DFT results

When V₅B₂Si (I4/mcm, tetragonal) is calculated with DFT (PBE), the enthalpy of formation is -0.69 eV/atom.
When InAl₂Sb₃ (P1, triclinic) (+1.5% [001] uniaxial strain) is calculated with r2SCAN0, the calculated energy band gap is 2.31 eV.